DFT results

asymmetric Σ75 boundary between bcc W grains with (3 -4 0) and (2 -11 10) boundary planes, misorientation 52.2°, with an interstitial O atom, rank 3 among 117 sites, lowest MLIP energy first, solute density 0.66 nm⁻² by r2SCAN meta-GGA (remark: not checked against measurements) -> segregation energy relative to the most stable bulk W site (negative = bound) -3.35 eV